| compound | system | method | remark | result |
|---|---|---|---|---|
| hydroxylated α-Al2O3(0001), with 15.3 bridging OH per nm² | band of the umbrella of CH3 bonded to Si (3 modes per cell) at the reacting site after the step O-H* + SiMe3(NMe2) → O-SiMe3* + HNMe2, 1.4 nm² cell | rev-vdW-DF2 | not checked against measurements; the product may have lower forms | infrared intensity per cell for polarization perpendicular to the surface 25 km/mol |
| H-terminated Si(110) (one H per surface Si atom) | band of the rock of CH3 bonded to Si (the highest in wavenumber of 3 such; 3 modes per cell) at the reacting site after the step Si-H* + SiMe3(NMe2) → Si-SiMe3* + HNMe2, in-plane cell area of 1.3 nm² | PBEsol | not checked against measurements; the product may have lower forms | infrared intensity per cell for polarization perpendicular to the surface 76 km/mol |
| a-SiO₂ (4.1 OH/nm²) | band of the antisymmetric C-H stretch of CH3 bonded to N (the higher in wavenumber of 2 such; one mode per cell) at the reacting site before the step O-H* + O-SiMe2(NMe2)* → (O)2SiMe2* + HNMe2 (earlier: SiMe2(NMe2)2 binds at O-H and loses NMe2 as HNMe2), in-plane cell area of 1.5 nm² | PBEsol | not checked against measurements; one small patch, and a learned potential made the glass; rough, from few k-points | IR band intensity per simulation cell (sum over both field directions parallel to the surface) 4.9 km/mol |
| β-Si3N4(0001) with 6.0 NH2 and 6.0 NH per nm² | band of the antisymmetric Mo-Cl stretch of Cl bonded to Mo (mixed with the skeletal bend at Mo bonded to three Cl and two N; skeletal bend at Si bonded to four N; one mode per cell) at the reacting site after the step N-MoCl4* + NH3 → N-MoCl3(NH2)* + HCl (earlier: MoCl5 binds at N-H and loses Cl as HCl; one surface proton had also moved), 1.5 nm² cell | rev-vdW-DF2 | not checked against measurements; the product may have lower forms; less sure, as it couples to atoms that were held | infrared intensity per cell for polarization perpendicular to the surface 0.8 km/mol |
| hydroxylated m-HfO₂(1̄11) surface (OH coverage: 2.3 nm⁻² terminal, 2.3 nm⁻² bridging) | band of the bend of OH bonded to two Hf (the higher in wavenumber of 2 such; one mode per cell) at the reacting site before the step OH* + aniline → NHPh* + H2O, in-plane cell area of 1.3 nm² | PBEsol | not checked against measurements | infrared intensity per cell for polarization perpendicular to the surface 0.0 km/mol |
| Ge(110) surface with all other sites capped by H | band of the Si-H stretch of SiH bonded to two Cl and Ge (one mode per cell) at the reacting site after the step SiH2Cl2(g) → SiHCl2* + H* (at two bonded surface atoms (bare Ge and bare Ge)), in-plane cell area of 1.4 nm² | rev-vdW-DF2 | not checked against measurements; the product may have lower forms | infrared intensity per cell for polarization perpendicular to the surface 0.2 km/mol |
| hydroxylated monoclinic ZrO2(-111), with 4.5 bridging OH per nm² | band of the O-H stretch of weakly hydrogen-bonded OH bonded to two Zr (one mode per cell) at the reacting site after the step O-H* + HfCl4 → O-HfCl3* + HCl, 1.3 nm² cell | rev-vdW-DF2 | not checked against measurements; the product may have lower forms | infrared intensity per cell for polarization perpendicular to the surface 46 km/mol |
| Cu(111) (clean) | band of the C-C stretch of CH bonded to two C (mixed with the bend of CH bonded to two C; the highest in wavenumber of 3 such; 2 modes per cell) at the reacting site after the step aniline → NHPh* + H* (aniline dissociates at a bond to H), in-plane cell area of 0.9 nm² | r2SCAN+rVV10 | not checked against measurements; the product may have lower forms | infrared intensity per cell for polarization perpendicular to the surface 2.1 km/mol |